Computed values

With GW (G₀W₀@LDA), we obtain for rhombohedral strontium titanium trioxide (SrTiO₃) (R3m) a computed minimum direct energy gap of 3.949 eV. Measurements on SrTiO3 (Pm-3m) find a smallest direct gap of 3.74 eV (photoelectrolysis quantum efficiency). Calculations on Sn2SSe (Pmn21) (at 4 GPa) with GW (G₀W₀@PBE) yield a computed minimum direct energy gap of 0.892 eV.